A Bi_{Sn} center (site 1 of 2) in Sn3PbTe4 in Cmmm, orthorhombic (1 in 12) was studied in GGA-PBEsol, where its energy of substitution equals 0.7 eV.

Within vdW-DF3-opt1, a S_{N} center (site 4 of 6) in W4VTiN6 in Pm, monoclinic (1 in 12) (remark: doubtful: it includes the strain energy of another functional's geometry) is found to have an energy of substitution of 2.7 eV.